PBEsol gives a (001)-oriented film of intermetallic CoPt (about 7 Å thick, with Pd for the outermost Pt) a magnetic moment per atom of 1.0 Bohr magnetons per atom.